Simulation summary

With DFT-PBEsol, we obtain for YBi3Cl12 (Im-3m) (remark: doubtful: the cell and its end members may not have kept one structure) a formation energy referenced to the Pm-3m phases of BiCl<sub>3</sub> and YCl<sub>3</sub> of 10.24 meV/atom.